Calculated properties

Q: What does r²SCAN+SOC give for Nb substituting for Ti in Ti3Pt (space group Pm-3n) (1 in 24)?
A: The density of states within about 0.4 eV of the Fermi energy is 1.107 states/eV per atom.

Task: estimate the r²SCAN+SOC result for monoclinic TiAu4 intermetallic (space group C2/m) (remark: doubtful: the average over energy may be far from the value at the Fermi level itself, and can even change the other way).
Answer: density of states within about 0.4 eV of the Fermi energy 0.670 states/eV per atom

Task: estimate the r2SCAN result for a neutral Ni vacancy (site 2 of 7) in PtNi14Cu (space group Amm2) (48-atom cell).
Answer: density of states within about 0.4 eV of the Fermi energy 1.151 states/eV per atom, DOS spin polarization near E_F -71.98 % and maximum site-projected spin moment 0.808 μB

Task: estimate the SCAN result for Pt2CuAl (space group P4/mmm).
Answer: density of states within about 0.4 eV of the Fermi energy 0.208 states/eV per atom

Task: estimate the PBEsol result for a neutral tantalum-on-titanium antisite (site 1 of 2) in tetragonal Ti3Ta2NbRu6 intermetallic (space group I4/mmm) (supercell size: 24 atoms).
Answer: density of states within about 0.4 eV of the Fermi energy 1.151 states/eV per atom

Task: estimate the HSE06 result for cadmium replacing gold in orthorhombic Y2Au intermetallic (space group Pnma) (site fraction 1/8).
Answer: density of states within about 0.4 eV of the Fermi energy 0.630 states/eV per atom

Task: estimate the r2SCAN result for a neutral W-on-As antisite (next to 3 Mo and 1 P) in WMo3P6As2 (space group Cm) (36-atom cell).
Answer: density of states within about 0.4 eV of the Fermi energy 0.241 states/eV per atom

Q: What does rMS-RPBEl give for tetragonal IrO2 (iridium oxide) (space group P4_2/mnm)?
A: The density of states within about 0.4 eV of the Fermi energy is 0.480 states/eV per atom.

Q: What does LDA give for cubic Ba3BiO (barium bismuth oxide) (space group Pm-3m) (remark: doubtful)?
A: The density of states within about 0.4 eV of the Fermi energy is 0.621 states/eV per atom.

Task: estimate the HSE06+D3(BJ) result for lutetium replacing platinum in 1T-PtSe2 (site fraction 1/9).
Answer: density of states within about 0.4 eV of the Fermi energy 0.176 states/eV per atom

Task: estimate the HSE12s result for monoclinic Co2Ni2GeSi3 (space group Pm).
Answer: density of states within about 0.4 eV of the Fermi energy 0.162 states/eV per atom

Task: estimate the HSE06 result for Hf3Zr3FeSe2 (space group P31m).
Answer: density of states within about 0.4 eV of the Fermi energy 0.444 states/eV per atom

Q: What does r2SCAN give for lead replacing gallium in Heusler MnRu2Ga (site fraction 1/8) (remark: not the ground state)?
A: The density of states within about 0.4 eV of the Fermi energy is 0.534 states/eV per atom, the DOS spin polarization near E_F is 64.67 %, the total spin moment m_s of the cell is 18.77 μB and the maximum site-projected spin moment is 3.237 μB.

Task: estimate the HSE06 result for Au substituting for Si in beta-ZrSi (space group Cmcm) (1 in 12).
Answer: density of states within about 0.4 eV of the Fermi energy 0.321 states/eV per atom

Q: What does r2SCAN give for tantalum replacing molybdenum in orthorhombic MoRu4Co3 intermetallic (space group Cmm2) (site fraction 1/4)?
A: The density of states within about 0.4 eV of the Fermi energy is 0.980 states/eV per atom, the DOS spin polarization near E_F is -7.77 %, the total spin moment m_s of the cell is 16.12 μB and the maximum site-projected spin moment is 1.502 μB.

Task: estimate the r²SCAN+D3(BJ) result for iodine replacing selenium in trigonal HfTaS2Se2 (space group P-3m1) (site fraction 1/8).
Answer: density of states within about 0.4 eV of the Fermi energy 0.297 states/eV per atom